DFT results

Compound; System; Functional; Remark; Result
non-crystalline In–Ga–Zn oxide with [In]:[Ga]:[Zn] = 1:3:6; "In atom (bonded to 5 O; 2.81 Å from the defect) at an O vacancy holding two H (charge 0; as two H on metals; the missing O was bonded to 3 In and 1 Zn; nearest metals Zn at 2.3 Å, In at 2.3 Å, In at 2.4 Å, In at 2.5 Å and In at 3.0 Å)"; LAK on r2SCAN geometries; "such values missed their lab check, which had only other elements; a learned potential made the glass"; ¹¹⁵In quadrupolar coupling constant C_Q -158 MHz
the reaction MoF6* + Si* → MoF5* + SiF* on Mo/Si-terminated tetragonal MoSi2(110); -; RPBE//rev-vdW-DF2; "a lower path, on which other bonds change too, may exist; the barrier may be too low, as DFT didn't follow the whole path"; energy barrier measured from the isolated adsorbed reactants 0.77 eV
an O vacancy holding one H in amorphous In-W-Zn oxide (In:W:Zn = 3:1:2); Fermi level at the conduction band minimum, against ½O2 and ½H2; HSE06 (relaxed in HSE06); "a learned potential made the glass; not checked against measurements; single trapped electrons weren't searched, and may be lower in hybrids; at some sites another trap is over 1 eV lower"; standard deviation of the defect formation energy across sites (q = -1) 0.69 eV
amorphous Al2O3 with 7.2 OH per nm²; "N atom (in C12H33N4Zr; bonded to 2 C and Zr; one of 3 alike) of reacted Zr(NEtMe)4 (turned into C12H33N4Zr (with H from the slab, on O)), coverage 0.45 per nm²"; r2SCAN on r2SCAN+rVV10 geometries; "one small patch, and a learned potential made the glass; the surface is metastable, as it has a lower form; other products may be lower"; "atoms-in-molecules (AIM) charge on N in the ground state -1.30 e; Bader charge on N in the core-hole state, including the charge of the hole -1.21 e; Bader electron gain ΔN of the adsorbate in response to core ionization (overestimates the transferred charge) 0.06; max–min spread in initial-state N 1s chemical shifts among like atoms 0.23 eV"